1. Cu3Ta2O8 (P-1): r²SCAN+U formation energy -2.08 eV per atom
2. Mg2Nb11Sb3 (Pmm2): r²SCAN+rVV10 magnetic moment 0.00 μB per atom
3. Y3O3N (R-3m), wavelength: 266, thickness: 1000, diameter: 30, bias: 2, gap: HSE06, bands: semilocal: HSE06, with r²SCAN's spin-orbit correction calculated band gap in the photodiode 3.33 eV
4. LaFe3IrSb12 (R-3): r²SCAN electronic permittivity by r2SCAN 27.36